Relaxed structures from a DFT study of CH2CCHNCH adsorbed on Al/Cu-terminated θ-CuAl2(101)

They can include metastable forms and reference structures, such as a clean host or a free molecule. Learned potentials proposed many of the starting structures, and made any amorphous part.

A slab (Al48C4Cu24H4N), relaxed in rev-vdW-DF2 with the first 30 atoms held:
81
Lattice="12.0884 0 0 -3.0221 11.6434 0 0 0 22.5" pbc="T T F"
Al 3.979 2.763 6
Al 10.023 2.763 6
Al 0.957 6.644 6
Al 7.001 6.644 6
Al -2.065 10.525 6
Al 3.979 10.525 6
Cu 0 1.254 6.348
Cu 6.044 1.254 6.348
Cu 3.022 5.135 6.348
Cu 9.066 5.135 6.348
Cu 0 9.016 6.348
Cu 6.044 9.016 6.348
Al 0.957 3.626 6.696
Al 7.001 3.626 6.696
Al 3.979 7.507 6.696
Al 10.023 7.507 6.696
Al 0.957 11.388 6.696
Al 7.001 11.388 6.696
Al 2.065 1.235 7.896
Al 8.11 1.235 7.896
Al -0.957 5.116 7.896
Al 5.088 5.116 7.896
Al 2.065 8.997 7.896
Al 8.11 8.997 7.896
Cu 3.022 3.607 8.244
Cu 9.066 3.607 8.244
Cu 0 7.488 8.244
Cu 6.044 7.488 8.244
Cu 3.022 11.369 8.244
Cu 9.066 11.369 8.244
Al 5.054 2.071 8.563
Al 11.093 2.083 8.571
Al 2.035 5.955 8.589
Al 8.104 5.975 8.594
Al -0.964 9.853 8.605
Al 5.064 9.851 8.593
Al 0.971 3.562 9.739
Al 6.964 3.562 9.707
Al 3.983 7.465 9.73
Al 10.032 7.458 9.761
Al 7 11.336 9.81
Al 0.973 11.356 9.797
Cu -0.037 5.908 10.144
Cu 6.019 5.923 10.102
Cu 9.019 9.798 10.145
Cu 3.066 2.04 10.208
Cu 9.057 2.048 10.188
Cu 2.973 9.836 10.188
Al 7.079 0.498 10.431
Al 1.025 0.452 10.53
Al 3.943 4.407 10.502
Al 9.987 4.386 10.523
Al 0.968 8.202 10.472
Al 7.017 8.224 10.47
Al 11.161 2.015 11.519
Al -1.079 9.703 11.644
Al 5.034 9.685 11.601
Al 5.142 2.054 11.733
Al 1.988 5.857 11.675
Al 7.998 5.861 11.726
Cu -0.008 4.314 12.036
Cu 5.98 4.371 11.976
Cu 3.035 8.136 11.994
Cu 9.052 8.129 12.037
Cu 2.975 0.442 12.144
Cu 9.115 0.385 12.162
Al 1.689 2.596 12.332
Al 7.915 2.987 12.256
Al 4.68 6.413 12.344
Al 1.544 10.077 12.312
Al -1.375 6.383 12.357
Al 7.665 10.152 12.35
N 5.61 0.912 13.26
C 4.468 0.09 13.461
C 7.938 1.536 13.639
C 6.746 0.788 13.929
C 9.142 1.113 14.224
H 10.021 1.761 14.247
H 1.211 11.54 14.518
H 6.777 0.012 14.713
H 9.153 0.291 14.95

A slab (Al48C4Cu24H4N), relaxed in rev-vdW-DF2 with the first 30 atoms held:
81
Lattice="12.0884 0 0 -3.0221 11.6434 0 0 0 22.5" pbc="T T F"
Al 3.979 2.763 6
Al 10.023 2.763 6
Al 0.957 6.644 6
Al 7.001 6.644 6
Al -2.065 10.525 6
Al 3.979 10.525 6
Cu 0 1.254 6.348
Cu 6.044 1.254 6.348
Cu 3.022 5.135 6.348
Cu 9.066 5.135 6.348
Cu 0 9.016 6.348
Cu 6.044 9.016 6.348
Al 0.957 3.626 6.696
Al 7.001 3.626 6.696
Al 3.979 7.507 6.696
Al 10.023 7.507 6.696
Al 0.957 11.388 6.696
Al 7.001 11.388 6.696
Al 2.065 1.235 7.896
Al 8.11 1.235 7.896
Al -0.957 5.116 7.896
Al 5.088 5.116 7.896
Al 2.065 8.997 7.896
Al 8.11 8.997 7.896
Cu 3.022 3.607 8.244
Cu 9.066 3.607 8.244
Cu 0 7.488 8.244
Cu 6.044 7.488 8.244
Cu 3.022 11.369 8.244
Cu 9.066 11.369 8.244
Al 5.096 2.084 8.597
Al 11.115 2.082 8.571
Al 2.053 5.972 8.582
Al 8.105 5.957 8.578
Al -0.974 9.835 8.615
Al 5.053 9.849 8.564
Al 0.963 3.572 9.737
Al 7.025 3.571 9.734
Al 0.954 11.351 9.716
Al 3.967 7.444 9.79
Al 10.039 7.432 9.753
Al 6.998 11.332 9.789
Cu 9.068 2.045 10.147
Cu 3.032 2.053 10.124
Cu -0.013 5.925 10.123
Cu 6.042 5.906 10.129
Cu 2.98 9.8 10.183
Cu 9.055 9.817 10.18
Al 0.985 0.511 10.501
Al 7.05 0.474 10.493
Al 4.021 4.358 10.482
Al 10.025 4.397 10.489
Al 7.033 8.2 10.518
Al 0.949 8.274 10.512
Al 5.004 9.585 11.534
Al 11.173 2.093 11.575
Al 2.032 5.824 11.594
Al 5.043 1.968 11.713
Al 8.068 5.854 11.668
Al -0.959 9.809 11.698
Cu 3.004 0.488 12.025
Cu 0.043 4.34 12.025
Cu 6.063 4.281 12.026
Cu 9.157 8.151 12.014
Cu 9.227 0.596 12.077
Cu 2.935 8.084 12.146
Al 1.736 2.612 12.335
Al 7.752 2.581 12.31
Al 4.716 6.351 12.335
Al 7.743 10.156 12.325
Al 1.812 10.621 12.291
Al -1.346 6.364 12.357
N 5.075 10.208 13.368
C 6.312 10.855 13.558
C 2.778 9.556 13.721
H 1.104 8.222 14.071
C 2.165 8.428 14.239
C 4.073 10.041 14.198
H 6.515 11.204 14.581
H 2.661 7.803 14.991
H 4.172 10.372 15.242

A slab (Al48C4Cu24H4N), relaxed in rev-vdW-DF2 with the first 30 atoms held:
81
Lattice="12.0884 0 0 -3.0221 11.6434 0 0 0 22.5" pbc="T T F"
Al 3.979 2.763 6
Al 10.023 2.763 6
Al 0.957 6.644 6
Al 7.001 6.644 6
Al -2.065 10.525 6
Al 3.979 10.525 6
Cu 0 1.254 6.348
Cu 6.044 1.254 6.348
Cu 3.022 5.135 6.348
Cu 9.066 5.135 6.348
Cu 0 9.016 6.348
Cu 6.044 9.016 6.348
Al 0.957 3.626 6.696
Al 7.001 3.626 6.696
Al 3.979 7.507 6.696
Al 10.023 7.507 6.696
Al 0.957 11.388 6.696
Al 7.001 11.388 6.696
Al 2.065 1.235 7.896
Al 8.11 1.235 7.896
Al -0.957 5.116 7.896
Al 5.088 5.116 7.896
Al 2.065 8.997 7.896
Al 8.11 8.997 7.896
Cu 3.022 3.607 8.244
Cu 9.066 3.607 8.244
Cu 0 7.488 8.244
Cu 6.044 7.488 8.244
Cu 3.022 11.369 8.244
Cu 9.066 11.369 8.244
Al 5.074 2.098 8.583
Al 11.139 2.084 8.596
Al 2.045 5.956 8.581
Al 8.111 5.954 8.613
Al 5.053 9.845 8.578
Al -0.943 9.852 8.62
Al 10.053 7.466 9.739
Al 7.008 11.321 9.747
Al 0.978 11.384 9.739
Al 7.016 3.55 9.764
Al 0.957 3.597 9.839
Al 3.973 7.45 9.781
Cu 9.05 2.03 10.133
Cu 2.994 2.061 10.138
Cu 6.018 5.895 10.121
Cu 9.06 9.804 10.133
Cu 0 5.919 10.166
Cu 2.989 9.838 10.187
Al 0.971 0.489 10.472
Al 6.989 0.509 10.507
Al 10.056 4.337 10.492
Al 7.042 8.228 10.489
Al 0.977 8.255 10.469
Al 3.887 4.395 10.576
Al 5.119 9.788 11.543
Al 11.092 1.946 11.621
Al 5.011 1.99 11.656
Al 8.023 5.862 11.688
Al -1.02 9.748 11.683
Al 1.939 5.999 11.802
Cu 3.011 0.427 12.004
Cu 9.09 0.429 12.029
Cu 6.053 4.276 12.023
Cu 3.191 8.217 12.042
Cu 9.068 8.196 12.025
Cu -0.045 4.22 12.195
Al -1.433 6.387 12.236
Al 7.682 2.482 12.347
Al 4.743 6.362 12.327
Al 1.619 10.306 12.341
Al 7.734 10.298 12.339
Al 1.641 2.45 12.376
N 0.99 6.553 13.452
C -0.079 5.702 13.623
C 2.262 8.548 13.753
C 1.323 7.609 14.217
H 3.264 10.431 14.177
C 2.331 9.862 14.295
H -0.486 5.645 14.648
H 0.751 7.77 15.144
H 1.743 10.137 15.183

A slab (Al48C4Cu24H4N), relaxed in rev-vdW-DF2 with the first 30 atoms held:
81
Lattice="12.0884 0 0 -3.0221 11.6434 0 0 0 22.5" pbc="T T F"
Al 3.979 2.763 6
Al 10.023 2.763 6
Al 0.957 6.644 6
Al 7.001 6.644 6
Al -2.065 10.525 6
Al 3.979 10.525 6
Cu 0 1.254 6.348
Cu 6.044 1.254 6.348
Cu 3.022 5.135 6.348
Cu 9.066 5.135 6.348
Cu 0 9.016 6.348
Cu 6.044 9.016 6.348
Al 0.957 3.626 6.696
Al 7.001 3.626 6.696
Al 3.979 7.507 6.696
Al 10.023 7.507 6.696
Al 0.957 11.388 6.696
Al 7.001 11.388 6.696
Al 2.065 1.235 7.896
Al 8.11 1.235 7.896
Al -0.957 5.116 7.896
Al 5.088 5.116 7.896
Al 2.065 8.997 7.896
Al 8.11 8.997 7.896
Cu 3.022 3.607 8.244
Cu 9.066 3.607 8.244
Cu 0 7.488 8.244
Cu 6.044 7.488 8.244
Cu 3.022 11.369 8.244
Cu 9.066 11.369 8.244
Al 5.024 2.077 8.576
Al 11.115 2.084 8.574
Al 8.069 5.944 8.579
Al 2.057 5.968 8.595
Al 5.064 9.842 8.585
Al -0.961 9.854 8.593
Al 0.915 3.568 9.74
Al 7.008 3.557 9.727
Al 10.017 7.464 9.693
Al 6.991 11.328 9.716
Al 4.002 7.451 9.773
Al 0.971 11.323 9.822
Cu -0.023 5.936 10.113
Cu 2.92 2.001 10.197
Cu 9.122 2.064 10.152
Cu 6.006 5.906 10.152
Cu 3.015 9.798 10.155
Cu 9.047 9.836 10.176
Al 1.016 8.227 10.441
Al 7.031 8.201 10.446
Al 7.101 0.46 10.518
Al 3.965 4.359 10.498
Al 9.988 4.466 10.456
Al 0.911 0.471 10.66
Al 5.119 1.985 11.507
Al -0.958 9.639 11.584
Al 8.026 5.847 11.686
Al 1.963 5.918 11.724
Al 4.983 9.746 11.688
Cu 9.127 0.477 12.047
Cu 6.04 4.29 12.03
Cu -0.078 4.43 12.026
Cu 3.071 8.121 12.041
Cu 9.076 8.139 11.976
Al 10.864 2.315 12.09
Cu 3.202 0.351 12.168
Al 2.002 3.254 12.25
Al 7.729 2.576 12.313
Al -1.357 6.463 12.342
Al 7.58 10.049 12.304
Al 4.712 6.366 12.385
Al 1.659 10.083 12.378
N 0.047 0.859 12.49
C 10.904 0.248 13.041
C 1.175 0.715 13.332
C 2.199 1.684 13.456
H -1.909 11.499 14.019
H 10.875 0.37 14.135
C 3.407 1.321 14.107
H 4.187 2.07 14.267
H 3.441 0.463 14.788

A slab (Al48C4Cu24H4N), relaxed in rev-vdW-DF2 with the first 30 atoms held:
81
Lattice="12.0884 0 0 -3.0221 11.6434 0 0 0 22.5" pbc="T T F"
Al 3.979 2.763 6
Al 10.023 2.763 6
Al 0.957 6.644 6
Al 7.001 6.644 6
Al -2.065 10.525 6
Al 3.979 10.525 6
Cu 0 1.254 6.348
Cu 6.044 1.254 6.348
Cu 3.022 5.135 6.348
Cu 9.066 5.135 6.348
Cu 0 9.016 6.348
Cu 6.044 9.016 6.348
Al 0.957 3.626 6.696
Al 7.001 3.626 6.696
Al 3.979 7.507 6.696
Al 10.023 7.507 6.696
Al 0.957 11.388 6.696
Al 7.001 11.388 6.696
Al 2.065 1.235 7.896
Al 8.11 1.235 7.896
Al -0.957 5.116 7.896
Al 5.088 5.116 7.896
Al 2.065 8.997 7.896
Al 8.11 8.997 7.896
Cu 3.022 3.607 8.244
Cu 9.066 3.607 8.244
Cu 0 7.488 8.244
Cu 6.044 7.488 8.244
Cu 3.022 11.369 8.244
Cu 9.066 11.369 8.244
Al 5.048 2.083 8.571
Al 11.098 2.072 8.563
Al 2.06 5.975 8.595
Al 8.08 5.955 8.589
Al -0.98 9.851 8.593
Al 5.08 9.854 8.605
Al 0.92 3.563 9.707
Al 7.014 3.563 9.739
Al 10.027 7.465 9.73
Al 3.987 7.459 9.761
Al 0.956 11.336 9.811
Al 7.017 11.356 9.797
Cu -0.025 5.924 10.102
Cu 6.007 5.908 10.144
Cu 2.974 9.798 10.145
Cu 3.013 2.048 10.189
Cu 9.11 2.04 10.208
Cu 9.017 9.836 10.188
Al 1.034 0.499 10.432
Al 7.069 0.453 10.53
Al 3.942 4.386 10.523
Al 9.988 4.406 10.502
Al 0.972 8.225 10.47
Al 7.012 8.203 10.472
Al 5.116 2.016 11.52
Al -1.01 9.685 11.602
Al 4.965 9.703 11.644
Al 11.187 2.053 11.733
Al 1.953 5.861 11.726
Al 8.032 5.858 11.676
Cu 6.036 4.314 12.035
Cu -0.064 4.372 11.976
Cu 3.007 8.13 12.037
Cu 9.079 8.137 11.994
Cu 9.018 0.442 12.144
Cu 3.07 0.386 12.165
Al 7.735 2.598 12.332
Al 1.87 2.987 12.256
Al -1.364 6.414 12.344
Al 7.589 10.08 12.312
Al 4.669 6.384 12.357
Al 1.62 10.153 12.351
N 11.651 0.914 13.263
C 10.511 0.093 13.461
C 1.891 1.539 13.642
C 0.698 0.794 13.936
C 3.094 1.116 14.229
H 3.975 1.762 14.249
H 7.251 11.539 14.518
H 0.727 0.025 14.726
H 3.105 0.296 14.957
